First-principles data

Q: What does r²SCAN give for a thin (001)-oriented layer of Sr$_3$Au$_2$Ge$_2$ (about 14 Å thick, orientation given in the ordered crystal's axes, with barium in place of the outermost strontium)?
A: The density of states within about 0.2 eV of the Fermi level is 0.831 states/eV per atom.

Q: What does GGA-PBEsol give for the (110) surface of MnFe3Ni2 in P4mm (6.0 Å film)?
A: The density of states within about 0.2 eV of the Fermi level is 1.152 states/eV per atom, the spin polarisation near the Fermi level is -57.89 % and the largest spin moment on one atom is 3.587 μB.

Task: estimate the GGA-PBEsol result for a (110)-oriented monoclinic calcium triphosphide surface in C2/m (10.6 Å thick film).
Answer: density of states within about 0.2 eV of the Fermi level 0.409 states/eV per atom

Q: What does EV93 give for a sheet of TaW2S6 in Cm (2 layers)?
A: The density of states within about 0.2 eV of the Fermi level is 0.318 states/eV per atom.

Task: estimate the optB88-vdW result for a (10$\bar{1}$0)-oriented trigonal SrAu$_2$AgZn$_2$ surface in P$\bar{3}$m1 (7.7 Å thick film).
Answer: density of states within about 0.2 eV of the Fermi level 0.307 states/eV per atom

Q: What does r2SCAN+SOC give for the (10-10) surface of Zr6ZnSb2 in P-62m (6.6 Å film)?
A: The density of states within about 0.2 eV of the Fermi level is 1.337 states/eV per atom.

Task: estimate the MS0 result for a (101)-oriented MoSi2-type Au$_2$Al surface (15.6 Å thick film).
Answer: density of states within about 0.2 eV of the Fermi level 0.226 states/eV per atom

Task: estimate the rev-vdW-DF2 result for a thin (100)-oriented layer of Sc$_2$PdSi$_2$ (about 13 Å thick, orientation given in the ordered crystal's axes, with magnesium in place of the outermost scandium).
Answer: density of states within about 0.2 eV of the Fermi level 0.549 states/eV per atom

Task: estimate the r2SCAN+D3(BJ) result for the (110) surface of Zr2ZnIn in P4/mmm (4.3 Å film).
Answer: density of states within about 0.2 eV of the Fermi level 1.603 states/eV per atom

Q: What does rev-vdW-DF2 give for a (100)-oriented monoclinic Ag$_2$In$_3$ surface in C2/m (9.0 Å thick film) (remark: doubtful)?
A: The density of states within about 0.2 eV of the Fermi level is 0.380 states/eV per atom.

Q: What does HISS give for a (110)-oriented cubic ScHfZn$_2$ surface in Fm$\bar{3}$m (6.9 Å thick film)?
A: The density of states within about 0.2 eV of the Fermi level is 0.649 states/eV per atom.

Q: What does r2SCAN+D3(BJ)-ATM give for a (010)-oriented orthorhombic TiMoAl$_2$ surface in Imm2 (10.5 Å thick film)?
A: The density of states within about 0.2 eV of the Fermi level is 0.647 states/eV per atom.